Cd₄ZnHgSSe₅ [P1] by mBJ → computed band gap 1.70 eV
tin monophosphide [I4mm] by PBE → computed band gap 0.00 eV
RbBSe₃ [P2₁/c] by PW91 → computed band gap 1.55 eV
Ga₃SbAs₂ [P3m1], (112̄0) face, d_slab = 6.3 Å by PBE → computed band gap 0.31 eV
CoFe [R3̄m], (101̄0) face, d_slab = 3.6 Å by PBEsol → computed band gap 0.00 eV; vs expt.: bulk CoFe (phase not stated): band gap 0 eV (metallic, no gap)
ordered PtCd₀.₅Zn₀.₅ [P4/mmm], (110) face, d_slab = 8.2 Å by LDA → computed band gap 0.00 eV
ordered Si₀.₅Ge₀.₅O₂ [P4̄2₁m], (100) face, d_slab = 6.5 Å by HSE06@PBE → computed band gap 4.67 eV
ordered Hg₀.₆Zn₀.₄Se₀.₂Te₀.₈ [Cm], (010) face, d_slab = 9.0 Å by LDA → computed band gap 0.83 eV
rutile titanium dioxide, (100) face, d_slab = 13.9 Å by PBE → computed band gap 2.18 eV; vs expt.: bulk TiO2 (rutile, P42/mnm): band gap 3.0 eV
CsRbAg4I6 [Amm2] by PBEsol → computed band gap 2.16 eV
ordered LiTa₀.₅Nb₀.₅O₃ [R3] by HSEsol → computed band gap 5.01 eV
alpha-alumina by r2SCAN+D4 → computed band gap 6.83 eV; vs expt.: band gap 8.7 eV (α, single crystal)